First-principles data

Formula; Space group; System; Functional; Remark; Result
amorphous In-Ga-Zn-O (In:Ga:Zn = 1:2:1); -; "O atom (bonded to 3 Ga; 1.85 Å from the defect) at interstitial H (charge +1; as a hydroxyl; nearest metals Ga at 2.3 Å, Zn at 2.4 Å, Ga at 2.5 Å, Zn at 2.7 Å and Ga at 2.9 Å)"; HSE06 on r²SCAN geometries; "such values missed their lab check; a learned potential made the glass; the sign means little, as η is near 1"; C_Q(¹⁷O) -4.56 MHz
HfO2 (Pca2₁); -; (101) film at +1% biaxial strain, uniform polarization reversal through the tetragonal structure; HSE06 on r²SCAN+rVV10 geometries; not checked against measurements; polarisation switching barrier 77.5 meV per formula unit
hydroxylated m-ZrO2(-111) at a bridging OH coverage of 4.5 nm⁻²; -; "surface Zr atom (bonded to 6 O, and to N of the adsorbate; 1.2 Å below the adsorbate-free surface's top heavy atom) beside the adsorbed product of the step O-Zr(NEtMe)3* + H2O → O-Zr(NEtMe)2(OH)* + HNEtMe (earlier: Zr(NEtMe)4 binds at O-H and loses NEtMe as HNEtMe), coverage 0.75 per nm²"; r²SCAN+rVV10; the product may have lower forms; "distance from Zr to its nearest bonded O neighbour 2.08 angstrom; max. Zr-O bond distance 2.24 angstrom; bond length between surface Zr and adsorbate N 2.45 angstrom"
hexagonal SiC (4H, P6₃mc) with 1.0×10²¹ Te atoms/cm³ occupying 2.08% of the Si positions; -; periodic array of neutral dopants, site beside 4 C (hexagonal), at the undoped r2SCAN lattice, a competing form, moved to the site beside 4 C (quasi-cubic), site symmetry m; r2SCAN; not checked against measurements; "energy relative to the preferred configuration with 3m site symmetry 0.03 eV; average distance from Te to its nearest neighbors 2.136 angstrom; shortest nearest-neighbour bond length at the tellurium atom 2.101 angstrom; longest bond length around Te 2.227 angstrom; off-centre displacement of tellurium 0.36 angstrom"
surface-bound Ti(CH3)2 on silicon-terminated C54-TiSi2(111); -; -; optB88-vdW//rev-vdW-DF2; the same calculation in rev-vdW-DF2 missed its lab check; formation energy referenced to solid Ti and gas-phase CH4 and H2 0.48 eV
the aqueous cleavage of the Si-O bond of Si(CH2NH2)(OH)2-OSiH3 (a cluster model of a low-k film or a silane's monolayer) by OH⁻; -; 3 further explicit waters, etchant at 1 mol/L, associative path; ωB97M-V/SMD//B3LYP-D4; this method missed its lab check; "electronic energy ΔE of the prereaction complex referenced to the free reactants -98.4 kJ mol⁻¹; electronic energy ΔE of transition state 1 (hydrogen transfer and Si–O bond formation) referenced to the free reactants -43.3 kJ mol⁻¹; E_elec rel. to isolated reactants (INT, adduct) -87.8 kJ mol⁻¹; relative electronic energy of TS2 (Si-O scission, separated reactants as zero) -63.7 kJ mol⁻¹; Eel(product complex) − Eel(separated reactants) -104.4 kJ mol⁻¹"
Rh; Fm-3m; freestanding 2.29 nm thick membrane with (110) surface orientation, made, 17 atomic layers, 300 K, current along [001]; PBEsol + non-self-consistent spin-orbit coupling on rescaled r²SCAN geometries; "not checked against measurements; functionals differ widely on its moments"; "width-normalized ballistic conductance at ΔEF = -0.2 eV 35.9 G₀/nm; width-normalized ballistic conductance at ΔEF = -0.1 eV 37.7 G₀/nm; width-normalized ballistic conductance at ΔEF = +0.1 eV 41.4 G₀/nm; width-normalized ballistic conductance at ΔEF = +0.2 eV 43.5 G₀/nm"
amorphous In-Ga-Zn-O (In:Ga:Zn = 2:1:1); -; O atom (bonded to 3 In and 1 Ga at 1.92 to 2.28 Å), defect-free, quenched sample 2; HSE06 on r²SCAN geometries; "such values missed their lab check; a learned potential made the glass"; C_Q(¹⁷O) -1.72 MHz
hafnon (HfSiO4); -; nitrogen on the oxygen site complexed with an oxygen monovacancy, charge +2, spin 1/2, about Cs symmetry, nucleus: O with 1 Si at 1.63 Å and 2 Hf at 2.09 to 2.35 Å, 2.91 Å from the atom with the most spin, mean of 2 alike; r²SCAN on HSE06 geometries; in a test radical the isotropic part was over 25% off the all-electron value; "¹⁷O isotropic hyperfine coupling constant -6.09 MHz; ¹⁷O anisotropic hfi parameter (A∥ − a)/2 -2.95 MHz"
gas-phase ion-pair formation e⁻ + InCl3(py) → InCl3⁻ + pyridine⁺ + e⁻; -; py: pyridine; ωB97M-V//ωB97X-D3(BJ); not checked against measurements; thermochemical threshold Eth(0 K) 8.11 eV
atomic H adsorbed on GaN(0001), with three Cl for every four top Ga atoms; -; coverage 0.95 per nm²; ωB97M-V//r²SCAN+rVV10; "not checked against measurements; the slab has an unscreened polarization field; a bond of the surface opens"; "E_slab+ads − E_slab − E_ads,free -0.78 eV; E(adsorbate/surface) − E(surface) − ½E(H2) 1.57 eV"
amorphous In-Ga oxide (In:Ga = 1:5); -; "O atom (neighbours Ga at 1.82 Å (which has 4 O), Ga at 2.04 Å (4 O), Ga at 2.05 Å (4 O); 1.6 Å from the defect) at an O vacancy (charge +1; the missing O was bonded to 3 Ga; nearest metals Ga at 1.5 Å, Ga at 1.9 Å, Ga at 2.1 Å, Ga at 3.2 Å and Ga at 3.5 Å)"; r2SCAN; "a learned potential made the glass; this form is never the stable one in HSE06"; "s-like net spin within the atom's PAW radius 0.015 electrons; atomic p spin population (PAW sphere) 0.076 electrons"
Si; -; substitutional cobalt atom, in its lowest form at each charge; DD-r²SCAN; -; "ΔV_rel (q = -1, EF = EV) -4.1 Å^3; relaxation volume ΔV_rel of the -1 charge state, Fermi energy at the conduction band edge -1.4 Å^3; (dE_f/dε_∥)_min over orientations, (001) biaxial strain, tension positive, q = -1, EF = E_VBM -54 meV/%; upper bound over defect orientations of the formation energy change per unit tensile biaxial strain in the (001) plane, charge -1, Fermi level at VBM 75 meV/%; strain sensitivity of the defect formation energy under [110] uniaxial tensile stress, signed minimum over orientations (q = -1, Fermi level at VBM) -25 meV/%; maximum strain derivative of the defect formation energy over orientations, uniaxial tension along [110], charge state -1, Fermi level at the VBM 35 meV/%"
a vacancy of P beside a vacancy of P in the same plane in free-standing monolayer phosphorene; -; -; r²SCAN+rVV10; -; favored charge state with the Fermi energy at the gap centre 0.00 e
adlayer of Me-amd on Al-terminated θ-CuAl2(001); -; 1.46 nm² cell, Me-amd: N,N'-dimethylacetamidinate; rev-vdW-DF2; not checked against measurements; "E_f/adsorbate (mean) at 0.7 per nm², gas references CH4, NH3 and H2 2.38 eV; E_f/adsorbate (mean) at 1.4 per nm², gas references CH4, NH3 and H2 2.38 eV; E_f/adsorbate (mean) at 2.1 per nm², gas references CH4, NH3 and H2 2.42 eV; E_f/adsorbate (mean) at 2.7 per nm², gas references CH4, NH3 and H2 2.53 eV; E_f/adsorbate (mean) at 3.4 per nm², gas references CH4, NH3 and H2 2.76 eV"
Ru(0001) surface with a 1/4 ML p(2×2) oxygen adlayer in hcp hollow sites; -; Si atom (bonded to 2 H and 2 I, and to O of the surface) of intact adsorbed SiH2I2, coverage 0.99 per nm²; PBEsol ΔSCF on r²SCAN+rVV10 geometries; "its lab check passed, but had no case like this; at best metastable, as a reacted form is lower"; Si 2p3/2 core-electron binding energy (CEBE) from EF on a scale anchored to one measured line 100.52 eV